DFT results

Formula & Space group & Case & Functional & Remark & Specific surface energy [J/m2] \\
\hline
MgAl$_3$SiP$_5$ & C222$_1$, orthorhombic & (510)-oriented surface & r²SCAN+rVV10 & - & 1.09 \\
Ba2HgTe3 & Pnma & (111) surface & r²SCAN & - & 0.37 \\
LiCaPO$_4$ & P6$_3$, hexagonal & (20$\bar{2}$1)-oriented surface & r²SCAN & perhaps lowered by a distortion & 1.00 \\
Tm$_5$As$_2$S$_4$ & P2/m, monoclinic & (10$\bar{1}$)-oriented surface & r²SCAN & - & 0.75 \\
InCr(BO$_3$)$_2$ & R$\bar{3}$, rhombohedral & (10$\bar{1}$4)-oriented surface & r²SCAN+U & - & 1.06 \\
Y3Pt3InSb2 & Imm2 & (001) surface & r²SCAN & - & 1.07 \\
tetragonal WO$_3$ & P4/nmm, tetragonal & (001)-oriented surface & r²SCAN+rVV10 & - & 0.52 \\
Zr$_2$TaB$_6$ & P6/mmm, hexagonal & (10$\bar{1}$3)-oriented surface & r²SCAN & - & 2.50 \\